Calculated properties

## Sc3MnRu4 in P4/mmm
DFT (r2SCAN) results
plasma frequency: 5.17 eV
rms Fermi velocity: 5.30 ×10⁵ m/s
resistivity times mean free path: 10.9 ×10⁻¹⁶ Ω m²
lowest plasma frequency: 3.98 eV
highest plasma frequency: 5.67 eV
resistivity times mean free path along best axis: 9.24 ×10⁻¹⁶ Ω m²

## Y6Rh2Ga in Immm
DFT (r2SCAN) results
plasma frequency: 1.59 eV
rms Fermi velocity: 1.88 ×10⁵ m/s
resistivity times mean free path: 40.2 ×10⁻¹⁶ Ω m²
lowest plasma frequency: 1.43 eV
highest plasma frequency: 1.88 eV
resistivity times mean free path along best axis: 28.8 ×10⁻¹⁶ Ω m²

## Sr4PtAu in P4/mmm
DFT (r2SCAN) results
plasma frequency: 3.08 eV
rms Fermi velocity: 4.44 ×10⁵ m/s
resistivity times mean free path: 25.0 ×10⁻¹⁶ Ω m²
lowest plasma frequency: 3.00 eV
highest plasma frequency: 3.23 eV
resistivity times mean free path along best axis: 23.7 ×10⁻¹⁶ Ω m²

## B20 rhodium monogermanide in P213, #198
DFT (r2SCAN) results
plasma frequency: 1.69 eV
rms Fermi velocity: 3.45 ×10⁵ m/s
resistivity times mean free path: 61.4 ×10⁻¹⁶ Ω m²

## Cu5Pd6Nb in Cmmm, #65
DFT (r2SCAN) results
plasma frequency: 4.02 eV
rms Fermi velocity: 5.06 ×10⁵ m/s
resistivity times mean free path: 17.0 ×10⁻¹⁶ Ω m²
lowest plasma frequency: 3.09 eV
highest plasma frequency: 4.42 eV
resistivity times mean free path along best axis: 14.5 ×10⁻¹⁶ Ω m²

## epsilon-SnAg3 in Pmmn, #59
DFT (r2SCAN) results
plasma frequency: 6.49 eV
rms Fermi velocity: 10.9 ×10⁵ m/s
resistivity times mean free path: 13.1 ×10⁻¹⁶ Ω m²
lowest plasma frequency: 6.07 eV
highest plasma frequency: 7.02 eV
resistivity times mean free path along best axis: 11.8 ×10⁻¹⁶ Ω m²

## Pt3Pd2Mn3 in Cmmm, #65
DFT (r2SCAN) results
plasma frequency: 4.29 eV
rms Fermi velocity: 4.68 ×10⁵ m/s
resistivity times mean free path: 14.6 ×10⁻¹⁶ Ω m²
lowest plasma frequency: 3.99 eV
highest plasma frequency: 4.70 eV
resistivity times mean free path along best axis: 12.4 ×10⁻¹⁶ Ω m²

## Sc5TiC4 in C2/m
DFT (r2SCAN) results
plasma frequency: 1.76 eV
rms Fermi velocity: 2.92 ×10⁵ m/s
resistivity times mean free path: 54.0 ×10⁻¹⁶ Ω m²
lowest plasma frequency: 1.09 eV
highest plasma frequency: 2.12 eV
resistivity times mean free path along best axis: 39.4 ×10⁻¹⁶ Ω m²

## Sr3Rh2O7 in Ccce
DFT (r2SCAN) results
plasma frequency: 1.37 eV
rms Fermi velocity: 1.61 ×10⁵ m/s
resistivity times mean free path: 47.4 ×10⁻¹⁶ Ω m²
lowest plasma frequency: 0.27 eV
highest plasma frequency: 1.67 eV
resistivity times mean free path along best axis: 32.1 ×10⁻¹⁶ Ω m²

## ScPrGe in I4/mmm, #139
DFT (r2SCAN) results
plasma frequency: 2.20 eV
rms Fermi velocity: 3.09 ×10⁵ m/s
resistivity times mean free path: 33.9 ×10⁻¹⁶ Ω m²
lowest plasma frequency: 1.50 eV
highest plasma frequency: 2.47 eV
resistivity times mean free path along best axis: 26.7 ×10⁻¹⁶ Ω m²

## ScCaSb in P4/nmm, #129
r2SCAN+rVV10 results
plasma frequency: 0.71 eV
rms Fermi velocity: 1.63 ×10⁵ m/s
resistivity times mean free path: 171 ×10⁻¹⁶ Ω m²
lowest plasma frequency: 0.65 eV
highest plasma frequency: 0.82 eV
resistivity times mean free path along best axis: 136 ×10⁻¹⁶ Ω m²

## Ga2Ni4Ca3 in C2/m, #12
DFT (r2SCAN) results
plasma frequency: 4.00 eV
rms Fermi velocity: 4.60 ×10⁵ m/s
resistivity times mean free path: 15.2 ×10⁻¹⁶ Ω m²
lowest plasma frequency: 2.22 eV
highest plasma frequency: 5.67 eV
resistivity times mean free path along best axis: 8.46 ×10⁻¹⁶ Ω m²

## InY2La in Imm2, #44
DFT (r2SCAN) results
plasma frequency: 2.91 eV
rms Fermi velocity: 3.51 ×10⁵ m/s
resistivity times mean free path: 21.3 ×10⁻¹⁶ Ω m²
lowest plasma frequency: 2.23 eV
highest plasma frequency: 3.58 eV
resistivity times mean free path along best axis: 15.1 ×10⁻¹⁶ Ω m²

## Li2YTl in Fm-3m
DFT (r2SCAN) results
plasma frequency: 1.87 eV
rms Fermi velocity: 3.52 ×10⁵ m/s
resistivity times mean free path: 54.6 ×10⁻¹⁶ Ω m²

## Ba2Pd4GeAs3 in P-4m2
DFT (r2SCAN) results
plasma frequency: 3.93 eV
rms Fermi velocity: 4.71 ×10⁵ m/s
resistivity times mean free path: 15.9 ×10⁻¹⁶ Ω m²
lowest plasma frequency: 2.03 eV
highest plasma frequency: 4.60 eV
resistivity times mean free path along best axis: 11.9 ×10⁻¹⁶ Ω m²

## Er2Mg2Ru in I4/mmm
DFT (r2SCAN) results
plasma frequency: 4.63 eV
rms Fermi velocity: 6.44 ×10⁵ m/s
resistivity times mean free path: 15.5 ×10⁻¹⁶ Ω m²
lowest plasma frequency: 4.29 eV
highest plasma frequency: 5.25 eV
resistivity times mean free path along best axis: 11.6 ×10⁻¹⁶ Ω m²